Crystal, Symmetry, Functional, Result
SnSi2Ge3N8, #6, PET-OMAD-S (machine-learned potential), "modulus of rigidity (Hill average) 75.74 GPa; Young's modulus E in the Hill approximation 193.6 GPa; ω_max(Γ) of the simulation cell 949.1 1/cm; E_mix (ref. Si3Ge3N8 and Sn3Ge3N8, both Pm) 59.45 meV per atom"
Ti4CS, #119, PET-OMat-S (machine-learned potential), modulus of rigidity (Hill average) 45.90 GPa; Young's modulus E in the Hill approximation 122.5 GPa; single-crystal elastic constant C11 292.4 GPa; single-crystal elastic constant C12 78.47 GPa; single-crystal elastic constant C13 67.85 GPa; single-crystal elastic constant C33 150.8 GPa
Cs2SnICl5, #107, PET-OMat-S (machine-learned potential), modulus of rigidity (Hill average) 4.28 GPa; Young's modulus E in the Hill approximation 10.90 GPa; ω_max(Γ) of the simulation cell 277.0 1/cm; Hill-averaged Poisson ratio 0.274; polycrystalline longitudinal sound velocity 2.011 km s⁻¹; transverse acoustic velocity vT in polycrystalline form 1.122 km s⁻¹
In4AsPN2, #111, r²SCAN+rVV10, "modulus of rigidity (Hill average) 34.69 GPa; Young's modulus E in the Hill approximation 92.49 GPa; E_mix (ref. In4AsP3 and In4AsN3, both P-43m) 61.57 meV per atom; Hill-averaged Poisson ratio 0.333; empirical-model Hv 5.237 GPa; polycrystalline longitudinal sound velocity 4.818 km s⁻¹"